We ran r2SCAN+rVV10 on a surface Al atom (bonded to 5 O, and to O of the adsorbate; 2.0 Å below the adsorbate-free surface's top heavy atom) beside intact adsorbed MeCHO on amorphous Al2O3 bearing 7.2 OH groups per square nanometer (adsorbed at an areal density of 0.90/nm²) (remark: one small patch, and a learned potential made the glass; the surface is metastable, as it has a lower form; at best metastable, as a reacted form is lower) and found that its shortest Al-O bond distance is 1.83 Å, its d_max(Al–O) is 2.08 Å and its bond length between surface Al and adsorbate O is 2.00 Å.